Simulation summary

crystal; symmetry; system; theory; remark; result
free-standing (010) slab of monoclinic (P21/c) Hf0.5Zr0.5O2 with 6 cation layers; -; Hf and Zr in alternate planes, with 2 H2O taken up on each face per 27 Å² cell; LDA on r2SCAN+rVV10 geometries; the same calculation in r2SCAN+rVV10 missed its lab check; "surface energy (mean of both faces, relative to the crystal and free H2O at 0 K) -0.5 J/m²; energy change from the bare film (per H2O taken up, negative if favorable) -1.808 eV"
a free-standing (110) film of 7 cation layers cut from polar orthorhombic (Pca21) HfO2; -; polar axis c, bare; r2SCAN+rVV10; not checked against measurements; "surface energy (mean of both faces) 2.2 J/m²; energy relative to the bulk monoclinic (P21/c) phase 747.6 meV per cation; energy of the crystal that it was cut from relative to the bulk monoclinic (P21/c) phase 44.8 meV per cation; magnitude of the difference between its faces' vacuum levels 0.13 eV"
free-standing (111) slab of monoclinic (P21/c) ZrO2 with 3 cation layers; -; bare; r2SCAN on r2SCAN+rVV10 geometries; not checked against measurements; "surface energy (mean of both faces) 1.3 J/m²; energy relative to the bulk monoclinic (P21/c) phase 680.0 meV per cation; magnitude of the difference between its faces' vacuum levels 0.00 eV"
Pbcn GeO2 (001) slab model (α-PbO2 prototype, 3 cation layers, no substrate); -; indexed on a 4.3 × 5.3 × 4.8 Å cell, bare; r2SCAN+rVV10; "not checked against measurements; it may have no barrier to the lower form; only metastable"; "surface energy (mean of both faces) 1.9 J/m²; energy relative to the bulk rutile (P42/mnm) phase 1013.1 meV per cation; energy above the lowest structure found for this film 140 meV per cation; magnitude of the difference between its faces' vacuum levels 0.00 eV"
unsupported (100) thin film of brookite-phase TiO2 with 6 cation layers; -; indexed on a 9.2 × 5.4 × 5.1 Å cell, at -2% biaxial strain, bare; r2SCAN on r2SCAN+rVV10 geometries; not checked against measurements; "surface energy (mean of both faces, relative to the equally strained crystal) 1.3 J/m²; magnitude of the difference between its faces' vacuum levels 0.00 eV"
Mo3Si; Pm-3n; (110) surface, outer planes as cut: Mo2/Mo2/Mo2/Si2 at depths of 0.0/0.9/1.7/2.6 Å; rev-vdW-DF2; not checked against measurements; "surface energy (at mid-range chemical potentials) 3.6 J/m²; surface energy (Si-poor limit) 3.5 J/m²; surface energy (Si-rich limit) 3.7 J/m²"
8-cation-layer free-standing (-201) slab of C2/m θ-Al2O3; -; indexed on a 11.8 × 2.9 × 5.6 Å cell, bare; r2SCAN+rVV10; not checked against measurements; "surface energy (mean of both faces) 1.6 J/m²; energy relative to the bulk α (corundum, R-3c) phase 339.2 meV per cation; energy of the crystal that it was cut from relative to the bulk α (corundum, R-3c) phase 76.9 meV per cation; magnitude of the difference between its faces' vacuum levels 0.00 eV"
IrSi; Pnma; (201) surface plane, outer planes as cut: Si/Ir/IrSi/IrSi at depths of 0.0/0.4/0.6/1.6 Å, axes: 5.6 × 3.3 × 6.3 Å; r2SCAN+rVV10//rev-vdW-DF2; not checked against measurements; surface energy 3.0 J/m²
Mo3Al; Pm-3n; (210) surface plane, outer planes as cut: Mo/AlMo4/Mo/Al at depths of 0.0/0.6/1.1/1.7 Å; optB88-vdW//rev-vdW-DF2; not checked against measurements; surface energy (at mid-range chemical potentials) 3.1 J/m²
TiN; Fm-3m; (335) surface plane, unreconstructed, vicinal to N-ended (111), lowest-energy edge termination in PBEsol at midway chemical potentials, whose least coordinated atom is N with 3 neighbours, with 0.33 fewer N atoms per period than the crystal and its terraces would have; r2SCAN+rVV10 on rescaled PBEsol geometries; not checked against measurements; surface energy (chemical potentials midway between the pure elements' limits) 3.1 J/m²
free-standing (100) film of 5 cation layers cut from body-centred tetragonal (P42/mnm) ZnO; -; indexed on a 5.5 × 5.5 × 3.3 Å cell, bare; one-shot HSE06 on r2SCAN+rVV10 orbitals and geometries; not checked against measurements; "surface energy (mean of both faces) 0.7 J/m²; energy relative to the bulk wurtzite (P63mc) phase 199.8 meV per cation; energy of the crystal that it was cut from relative to the bulk wurtzite (P63mc) phase 50.7 meV per cation"
NbSi2; P6422; (11-20) surface plane, outer planes as cut: NbSi2/Nb2Si2/Si2/NbSi2 at depths of 0.0/1.2/1.3/2.4 Å; rev-vdW-DF2; not checked against measurements; surface energy 2.4 J/m²
Rh2Si; Pnma; (011) surface plane, outer planes as cut: Rh2/Rh2/Si2/Si2 at depths of 0.0/0.9/1.1/2.1 Å, axes: 5.5 × 3.9 × 7.4 Å; r2SCAN+rVV10//rev-vdW-DF2; not checked against measurements; surface energy 2.8 J/m²